First-principles data

RhCuAl4 in P4/mmm, at 3 GPa / PBEsol / change in volume: -2.574 %
ordered Ga0.75Al0.25P in R3m, no. 160, at p = 3 GPa / PBE / change in volume: -3.477 %
scheelite WSrO4 in I4_1/a, no. 88, at p = 4 GPa / PBE / change in volume: -5.425 %
CdPbAsCl in P3m1, at 3 GPa / rev-vdW-DF2 / change in volume: -8.895 %
Sn2CdMgO6 in R3, no. 146, at p = 5 GPa / PBEsol / change in volume: -3.276 %
Cu5Ir in R-3m, no. 166, at p = 3 GPa / PBEsol / change in volume: -1.761 %
Co6ZrGe3Si3 in P-6m2, no. 187, at p = 6 GPa / r2SCAN / change in volume: -2.793 %
LuLaMgO4 in I4mm, no. 107, at p = 1.5 GPa / PBEsol / change in volume: -0.959 %
VTaSe5 in I4mm, no. 107, at p = 4 GPa / PBEsol / change in volume: -9.623 %
Sb2B3N5 in R3m, at 5 GPa / PBEsol / change in volume: -2.634 %
HfWTe4 in P3m1, no. 156, at p = 4 GPa / rev-vdW-DF2 / change in volume: -8.561 %
TaBiPb2O6 in P4/mmm, no. 123, at p = 3 GPa / PBE / change in volume: -2.512 %
TaBiBa2O6 in P4/mmm, no. 123, at p = 3 GPa / PBE / change in volume: -2.578 %
FeBiO3 in R3m, no. 160, at p = 12 GPa / PBEsol / change in volume: -9.602 %
Mn2Sb2O5 in P-3m1, no. 164, at p = 1.5 GPa / rev-vdW-DF2 / change in volume: -2.234 %
D023 Al3Zr in I4/mmm, no. 139, at p = 4 GPa / r2SCAN / change in volume: -3.326 %
YSbTe4 in P-6m2, no. 187, at p = 4.5 GPa / PBE / change in volume: -11.26 %
CdZrO2Br2 in P4mm, at 2 GPa / PBE+D3(BJ) / change in volume: -5.100 %
Al2YLaO6 in I-42m, no. 121, at p = 12 GPa / PBEsol / change in volume: -5.081 %
Au5HCl4 in I4/mmm, no. 139, at p = 3 GPa / r²SCAN+D3(BJ) / change in volume: -10.66 %
Si2GeO6 in C222, at 5 GPa / PBEsol / change in volume: -4.053 %
Ti2CaPbO6 in P4/mmm, no. 123, at p = 3 GPa / PBE / change in volume: -1.652 %
Al2YLuO6 in P4/mmm, no. 123, at p = 4.5 GPa / PBEsol / change in volume: -1.965 %
Ga2InP3 in R3, no. 146, at p = 3 GPa / PBE / change in volume: -3.912 %
SnBiSbS4 in I-4m2, at 3 GPa / PBE / change in volume: -5.083 %
W2HfN3 in P-3m1, no. 164, at p = 16 GPa / PBE / change in volume: -4.404 %
Sn2Pb2Se3S in I4/mmm, no. 139, at p = 1.5 GPa / r2SCAN / change in volume: -2.613 %
SnC in P6_3mc, no. 186, at p = 16 GPa / PBEsol / change in volume: -9.056 %
Sr2CeSnO6 in P4/mmm, at 9 GPa / PBEsol / change in volume: -5.587 %
VTaS5 in I4mm, no. 107, at p = 2 GPa / PBEsol / change in volume: -3.561 %
NiMnAsBr in P3m1, no. 156, at p = 8 GPa / PBEsol / change in volume: -10.14 %
ZrTiO4 in R-3m, at 3 GPa / PBEsol / change in volume: -1.121 %